Computed values

Sb2AsSe2 (C2/m), Sn substituting for Sb (3-fold site), 1 in 12 by r2SCAN+D3(BJ) => energy of substitution 0.31 eV
SrRu2O6 (No. 162), N_O center, 1/18 substitution by r²SCAN => a-axis lattice constant 5.252 Å, cell length c 5.126 Å, doped-site bond distance d_avg, averaged over the 2 nearest neighbours 1.802 Å, relative change in volume per atom 0.088 %
(11-20)-oriented CsRbCd2P2 surface (No. 164), t_film = 4.4 Å by r²SCAN => surface formation energy 0.37 J/m²
(100)-oriented Ag4Al5 surface (No. 2), t_film = 8.1 Å by r²SCAN => work function Φ 4.14 eV
Hf4TiVN4 (No. 8) by PBEsol => theoretical bandgap 0.00 eV
La3CuO6 (No. 36), neutral Vac_O center (site 4 of 4), supercell size: 40 atoms by r²SCAN => average outward displacement of the defect's nearest neighbors 0.208 Å, maximum host-atom displacement 0.504 Å
(110)-oriented Fe5Co3PdNi surface (No. 99), t_film = 5.7 Å by r²SCAN => work function Φ 4.77 eV
wurtzite-stannite Cu2ZnGeS4 (No. 31), Cd_Cu center, 1/8 substitution by r²SCAN => energy of substitution 0.84 eV
Sc3Zr3MnSb2 (No. 189) by PBEsol (remark: doubtful: it relaxed to a cell whose proportions differ from the given one's by over 8%) => formation energy per atom -0.55 eV per atom
KGeCl3 (No. 11), In_Ge center, 1/6 substitution by LDA (remark: doubtful: it includes the strain energy of another functional's geometry) => energy of substitution 0.28 eV
atokite (Pd3Sn), (311) face, t_film = 3.6 Å by PET-OMat-S+D3(BJ) (machine-learned potential) => surface formation energy 1.95 J/m²
(010)-oriented Mo2SiGe3 surface (No. 8), t_film = 4.9 Å by PBEsol => theoretical bandgap 0.00 eV
orthorhombic MgSiN2, Hf_Mg center, 1/8 substitution by HSE06 => theoretical largest gap near EF 3.740 eV, theoretical gap between the highest occupied and lowest unoccupied levels 0.778 eV, net spin magnetization integrated over the cell 2 μB, maximum local spin moment 0.613 μB [experimental value: undoped MgSiN2 (Pna21): band gap = 5.6 eV (X-ray emission and absorption)]
(001)-oriented BaMgAg surface (No. 62), t_film = 13.5 Å by r²SCAN => average DOS within approximately ±0.2 eV of the Fermi level 0.726 states/eV per atom
CrAlF6 (R-3) by PBEsol => magnetization M 0.38 Bohr magnetons per atom
Hf7ZrFe2Ni2As4 (No. 8) by PET-OMat-S (machine-learned potential) => incompressibility 143 GPa
(001)-oriented ZnInGa surface (No. 12), t_film = 17.9 Å by PBEsol => mean nearest-neighbour distance 2.647 Å, geometric slab thickness excluding atomic radii 16.43 Å, minimum interatomic distance 2.549 Å
(010)-oriented Ga3Al2PAs4 surface (No. 8), t_film = 8.0 Å by LDA => E_vac − E_CBM 4.33 eV
(010)-oriented Ba2Au2Sn surface (No. 71), t_film = 9.6 Å by HSE06 (remark: doubtful) => work function Φ 3.22 eV
CaNi2In2 (P-1) by PET-OMat-S (machine-learned potential) => Voigt–Reuss–Hill shear modulus 23.83 GPa, Young's modulus (Voigt–Reuss–Hill average) 63.70 GPa, VRH Poisson's ratio 0.337, polycrystalline longitudinal elastic wave velocity vl 3.929 km/s, transverse acoustic velocity vT in polycrystalline form 1.950 km/s, Debye temperature (elastic) 238.0 K
CsMgH3 (No. 166), Na_Mg center (site 1 of 2), x_Na = 8.33% by SOGGA11 (remark: doubtful) => net spin magnetization integrated over the cell 0.193 μB, maximum local spin moment 0.004 μB
Hf2TiGa2 (No. 127), Li_Ga center, 1/12 substitution by r²SCAN => energy of substitution 2.60 eV
Sc3Pd2NiSn3 (P-62m), neutral Sc interstitial, 27-atom cell, from the pure elements by r2SCAN+SOC (remark: doubtful: it includes the strain energy of another functional's geometry) => E_form 3.53 eV
(110)-oriented Pd8Si2P surface (No. 12), t_film = 7.7 Å by r²SCAN => work function Φ 4.49 eV